First-principles data

formula  theory  result
pyrochlore Ca₂Nb₂O₇(110) with a pyrochlore La₂Zr₂O₇(110) overlayer  r2SCAN+rVV10 with HSE06 band edges  VBM of La₂Zr₂O₇ relative to Ca₂Nb₂O₇ -1.51 eV; CBM of La₂Zr₂O₇ relative to Ca₂Nb₂O₇ 1.11 eV
monoclinic Ga₂Se₃(010) with a cubic Ge(110) overlayer  r2SCAN+rVV10 with HSE06 band edges  VBM of Ge relative to Ga₂Se₃ 1.72 eV; CBM of Ge relative to Ga₂Se₃ 0.335 eV
tetragonal BaSrTi₂O₆(100) [perovskite (110)] with a perovskite LaLuO₃(100) overlayer  r2SCAN+rVV10 with HSE06 band edges  VBM of LaLuO₃ relative to BaSrTi₂O₆ -0.324 eV; CBM of LaLuO₃ relative to BaSrTi₂O₆ 2.93 eV
trigonal MgBr₂(0001) with a trigonal SnSe₂(0001) overlayer, fit 2  r2SCAN+rVV10 with HSE06 band edges  VBM of SnSe₂ relative to MgBr₂ 1.49 eV; CBM of SnSe₂ relative to MgBr₂ -2.70 eV
P63mc ZnO(10-10) on P63/mmc GaS(0001)  r2SCAN+rVV10 with HSE06 band edges  VBM of ZnO relative to GaS -0.702 eV; CBM of ZnO relative to GaS -0.457 eV
hexagonal GaN(11-20) with an orthorhombic MgGeN₂(010) overlayer  r2SCAN+rVV10 with HSE06 band edges  VBM of MgGeN₂ relative to GaN -0.644 eV; CBM of MgGeN₂ relative to GaN 0.322 eV
tetragonal ZrO₂(100) with a rock-salt KF(100) overlayer, fit 2  r2SCAN+rVV10 with HSE06 band edges  VBM of KF relative to ZrO₂ -2.67 eV; CBM of KF relative to ZrO₂ 0.0414 eV
cubic CsCl(110) with a cubic NaBr(100) overlayer, fit 2  r2SCAN+rVV10 with HSE06 band edges  VBM of NaBr relative to CsCl 0.355 eV; CBM of NaBr relative to CsCl -0.895 eV
tetragonal ZrO₂(001) with a cubic ScN(100) overlayer  r2SCAN+rVV10 with HSE06 band edges  VBM of ScN relative to ZrO₂ 3.01 eV; CBM of ScN relative to ZrO₂ -1.75 eV
monoclinic InTaO₄(010) with a trirutile MgSb₂O₆(101) overlayer  r2SCAN+rVV10 with HSE06 band edges  VBM of MgSb₂O₆ relative to InTaO₄ -1.07 eV; CBM of MgSb₂O₆ relative to InTaO₄ -3.16 eV
tetragonal BaCu₂O₂(112) with an antifluorite Na₂O(111) overlayer  r2SCAN+rVV10 with HSE06 band edges  VBM of Na₂O relative to BaCu₂O₂ 0.0112 eV; CBM of Na₂O relative to BaCu₂O₂ 1.02 eV
orthorhombic Y₃TaO₇(010) with an orthorhombic CaTiO₃(010) overlayer  r2SCAN+rVV10 with HSE06 band edges  VBM of CaTiO₃ relative to Y₃TaO₇ -0.482 eV; CBM of CaTiO₃ relative to Y₃TaO₇ -1.62 eV